{"formula": "L12 Rh3V", "case": "Ti-on-vanadium substitution, on 1 of 8 sublattice sites", "xc": "N12", "DOS within ~0.4 eV of EF [states/eV per atom]": 0.807}